DFT results

Compound  Space group  System  Method  Remark  Result
Pt3AuZn2  P4/mmm  -  optPBE-vdW  -  DOS near EF (about ±0.4 eV) 0.338 states/eV per atom
Yb4Rh7Sb6  Im-3m  Au atom occupying a Rh lattice site (6-fold site), substitution level 1/14  PBEsol  -  DOS near EF (about ±0.4 eV) 4.027 states/eV per atom
InAl3N3P  P3m1  S atom occupying a P lattice site, substitution level 1/4  LDA  -  DOS near EF (about ±0.4 eV) 0.079 states/eV per atom
AuCu3-type PuAl3  -  neutral vacancy on the Al sublattice, supercell of 32 atoms  mTASK  not the ground state  DOS near EF (about ±0.4 eV) 0.880 states/eV per atom; near-EF spin polarization 59.06 %; total spin moment per cell 45.46 μB; highest spin moment of any atom 5.324 μB
TiVW4N6  Pm  C atom occupying a N lattice site (site 4 of 6), substitution level 1/12  r²SCAN  -  DOS near EF (about ±0.4 eV) 0.386 states/eV per atom
NbVW2  F-43m  -  SCAN+rVV10  -  DOS near EF (about ±0.4 eV) 0.806 states/eV per atom
V3AlC2  P63/mmc  neutral Al-on-vanadium antisite (3-fold site), supercell of 48 atoms  HSE06  -  DOS near EF (about ±0.4 eV) 0.337 states/eV per atom
A15 Mo3Ge  -  Cu atom occupying a Ge lattice site, substitution level 1/8  r²SCAN  -  DOS near EF (about ±0.4 eV) 0.470 states/eV per atom
WCrCo2  P4/mmm  neutral interstitial C, supercell of 32 atoms  r²SCAN  -  DOS near EF (about ±0.4 eV) 0.791 states/eV per atom
SrNiSiN  P4/nmm  O atom occupying a N lattice site, substitution level 1/8  PBEsol  -  DOS near EF (about ±0.4 eV) 0.357 states/eV per atom
Au4InSnSb2  I4/mmm  Ag atom occupying an Au lattice site (next to 2 In, 2 Sb and 2 Sn), substitution level 1/16  r²SCAN  -  DOS near EF (about ±0.4 eV) 0.455 states/eV per atom
UAsTe  P4/nmm  neutral U vacancy, 24-atom cell  PBEsol+SOC  -  DOS near EF (about ±0.4 eV) 1.638 states/eV per atom; total spin moment per cell 10.62 μB; highest spin moment of any atom 1.623 μB; largest orbital moment magnitude on any atom 2.603 μB
Fe13Co2Pt  P4/mmm  -  r²SCAN  -  DOS near EF (about ±0.4 eV) 0.475 states/eV per atom; near-EF spin polarization -45.87 %; highest spin moment of any atom 2.924 μB
BaPdCuGa2  Cmme  -  v2-sregTM  -  DOS near EF (about ±0.4 eV) 0.538 states/eV per atom
V6CrRu  P4/mmm  -  SCAN  -  DOS near EF (about ±0.4 eV) 1.069 states/eV per atom
TiV3  Fm-3m  Mg atom occupying a Ti lattice site, substitution level 1/8  HSE03  -  DOS near EF (about ±0.4 eV) 1.325 states/eV per atom